SCAN run on MgZr₂Sn intermetallic in P4/mmm finished: near-Fermi-level density of states (DOS, window half-width ≈ 0.2 eV) = 0.771 states/eV per atom, mean Fermi velocity ⟨v_F⟩ = 4.253 10⁵ m/s